Computed values

Compound  Symmetry  System  Functional  Result
PtGe2O6  P42/mnm, no. 136  pair: Ge Pt  a learned potential  energy cost of the most favorable two-atom site exchange from a machine learning interatomic potential, in cells relaxed by that potential and not by DFT 0.08 eV; lowest alternative site-ordering energy with the crystal as zero, by MLIP on cells optimised with the MLIP and not DFT (smallest cells, or any cell when clearly below zero) 0.0 meV atom⁻¹
Sr2LaO3  I4/mmm, no. 139  -  DFT (r2SCAN)  density 5.86 g cm⁻³; D(EF) 0.234 per eV per atom
Co3BeSi4  I-4m2, no. 119  -  DFT (PBEsol)  mean atomic volume 11.5 Å3/atom
Ga8Ge2As8H9Cl8F  P3m1, no. 156  -  hybrid DFT (HSE06)  calculated bandgap energy 1.24 eV
ThRu3C  Pm-3m, no. 221  -  r2SCAN+rVV10  formation energy -0.31 eV per atom
Cu2CdSiTe4  I-4, no. 82  temperature: 600, bands: hse06, carriers: electrons, doping: 19  perturbation theory (r2SCAN)  ε∞ used in AMSET 11.1
Co2Be9Si  P-4m2, no. 115  -  DFT (r2SCAN)  density 3.90 g cm⁻³; formation energy ΔEcp relative to the most competing phases -57 meV atom⁻¹; atomization energy per atom 4.24 eV per atom
Sc3B3N  C2/m, no. 12  -  DFT (PBEsol)  mean atomic volume 11.2 Å3/atom
NbP2S8  P-4n2, no. 118  -  hybrid DFT (HSE06)  calculated bandgap energy 2.53 eV
YCuO2  Pnnm, no. 58  temperature: 300, mass of: Cu, mass: 8.0  Boltzmann equation in the hybrid HSE06, with Cu's mass set to 8  orientationally averaged κph at room temperature from the BTE with HSE06 force constants and an artificial mass for one element 5.89 W/mK; lattice thermal conductivity along the most conductive direction at room temperature from the Boltzmann transport equation (HSE06, atomic mass of one element changed) 7.55 W/mK; phonon thermal conductivity κph in the lowest-κ direction at room temperature, from the Boltzmann equation with the HSE06 hybrid functional and a modified mass for one element 4.64 W/mK; κph along the most conductive direction divided by κph along the least conductive at room temperature (Peierls–Boltzmann equation, HSE06, one element's mass artificially changed) 1.63; average κL without isotope scattering at room temperature (HSE06 BTE, one element's mass modified) 5.90 W/mK; HSE06-BTE average phonon linewidth normalized by frequency at room temperature with mass substitution on one element 3.07 %
In4Sn2Bi  I4/mmm, no. 139  -  DFT (r2SCAN)  mean atomic volume 27.8 Å3/atom
sulvanite-type copper tantalum telluride  -  temperature: 300, bands: hse06, carriers: electrons, doping: 19  phonons at Γ and the response to a field (r2SCAN+rVV10)  static dielectric constant used in AMSET 9.2; ħω_po 17 meV
LiInPb2  P4/mmm, no. 123  (111) facet  DFT (r2SCAN)  work function 3.86 eV
CuSi2O5  Pnma, no. 62  temperature: 300  hybrid DFT (HSE06)  four-phonon scattering rate normalized to the total rate for heat-carrying phonons at room temperature (BTE at the HSE06 level) 27.8 %; phonon MFP at 50% of cumulative κL at room temperature from the HSE06 Boltzmann transport equation 5.3 nm
Sc2MgB6  Cmmm, no. 65  -  DFT (r2SCAN)  density 3.35 g cm⁻³; formation energy ΔEcp relative to the most competing phases 1 meV atom⁻¹; atomization energy per atom 5.88 eV per atom; D(EF) 0.17 per eV per atom
Mg2Al2C2S  R-3m, no. 166  -  HSE06+D3  calculated bandgap energy 2.50 eV
Ag3Zn5Al3  P3m1, no. 156  -  DFT (r2SCAN)  formation energy -0.01 eV per atom
MgIn4ON4  Cmc21, no. 36  -  r2SCAN+rVV10  density 6.22 g cm⁻³; formation energy ΔEcp relative to the most competing phases 100 meV atom⁻¹; atomization energy per atom 4.07 eV per atom
Tl5SrTiNbSe8  P21212, no. 18  (010) facet  r2SCAN+rVV10  surface energy per unit area 0.32 J/m^2
Ti4C3N  R-3m, no. 166  -  DFT (r2SCAN)  phonon-limited resistivity at room temperature along the most conductive direction (r2SCAN, with any spin-orbit correction) 11.97 μΩ cm
MgAgAl  Cmcm  -  DFT (r2SCAN)  formation energy -0.15 eV per atom
ferric oxide  C2/m, no. 12  element: Fe  harmonic phonons (r2SCAN+U, with PBEsol+U's Born charges)  RMS displacement of Fe along one axis at 0 K (r2SCAN+U) 0.0394 Å; RMS displacement of Fe along one axis at 298 K (r2SCAN+U) 0.07 Å
K3Bi3Ti4V2O18  Pm, no. 6  -  DFT (r2SCAN)  total magnetic moment per atom 0.00 Bohr magnetons per atom
Hf3TaBe4Ge4  P-3m1, no. 164  -  DFT (r2SCAN)  mean atomic volume 14.3 Å3/atom
SrAg4Au  P-6m2, no. 187  (11-20) facet  DFT (PBEsol)  surface energy per unit area 0.94 J/m^2
Sc2SnSe4  Pnma, no. 62  -  r2SCAN+rVV10  formation energy -1.52 eV per atom
FeCu  P4/mmm, no. 123  (110) facet  DFT (r2SCAN)  work function 4.40 eV
Na3Se4  C2, no. 5  -  vdW-DF-cx  formation energy -0.65 eV per atom
rutile germanium dioxide  -  bands: hse06, direction: fastest, kelvin: 300, field: 300, length: 50  ensemble Monte Carlo (on r2SCAN's valleys corrected by HSE06)  average electron velocity over the first 50 nm at 300 kV/cm 2.30 10⁷ cm/s; electron mobility parallel to the electric field (Monte Carlo) 480 cm²/Vs
Ca3Sc2Ge3O12  Ia-3d  -  DFT (r2SCAN)  modulus of rigidity (G) 71 GPa; E-modulus 180 GPa
Au4WO5  I-4, no. 82  -  r2SCAN+U  bulk modulus 18 GPa
Na2BaW2O8  R-3, no. 148  -  DFT (r2SCAN)  total magnetic moment per atom 0.00 Bohr magnetons per atom